Calculated properties

SnGeSi<sub>2</sub>O<sub>8</sub> [Cmm2], In<sub>Si</sub> defect (site 1 of 2), 1 out of 4 by DFT-r2SCAN (remark: doubtful: the moment doesn't fit the electron count, so bands are partly filled on this k-mesh) → net spin magnetic moment per cell 0.722 μB, largest atomic spin magnetic moment 0.147 μB
MoTe<sub>4</sub>Br [P-1], Cl<sub>Te</sub> defect (site 3 of 4), 1 out of 16 by optB88-vdW (remark: doubtful) → net spin magnetic moment per cell 0.998 μB
MgZn<sub>3</sub>O<sub>4</sub> [Amm2], Mn<sub>Zn</sub> defect (site 1 of 2), 1 out of 12 by DFT-PBE → net spin magnetic moment per cell 5.001 μB, largest atomic spin magnetic moment 4.333 μB
beta-Ge3N4 [P63/m], neutral N vacancy (site 1 of 2), 28-atom cell by DFT-PBE (remark: doubtful) → net spin magnetic moment per cell 0.482 μB, largest atomic spin magnetic moment 0.081 μB
GeSi5N8 [R-3m], C substituting for N (next to 4 Si), 12.5% C by PBE+D2 (remark: doubtful: the moment doesn't fit the electron count, so bands are partly filled on this k-mesh) → net spin magnetic moment per cell 0.817 μB, largest atomic spin magnetic moment 0.385 μB
Cd<sub>4</sub>S<sub>3</sub>Se [P3m1], Au<sub>Cd</sub> defect (site 4 of 4), dopant: Au, 25% by DFT-PBE (remark: doubtful) → net spin magnetic moment per cell 0.104 μB, largest atomic spin magnetic moment 0.058 μB
Hf<sub>3</sub>ZrO<sub>8</sub> [Pmm2], Vac<sub>Hf</sub><sup>×</sup> defect (site 2 of 2), 24-atom host supercell by DFT-PBE → net spin magnetic moment per cell 4 μB, largest atomic spin magnetic moment 0.644 μB
Na<sub>9</sub>Sb<sub>2</sub>P [C2/m], Te<sub>Sb</sub> defect, 1 out of 4 by DFT-PBE (remark: doubtful) → net spin magnetic moment per cell 0.015 μB, largest atomic spin magnetic moment 0.001 μB